Simulation summary

InGa2N3 (P3m1), neutral native In interstitial (In_i), supercell size: 36 atoms
functional: PW91
theoretical largest gap near E_F: 0.537 eV
theoretical energy separation between the highest filled and lowest empty states: 0.000 eV

Ni3Sn4 (C2/m), (001) surface, 5.1 Å film
functional: r2SCAN meta-GGA
work function φ: 4.43 eV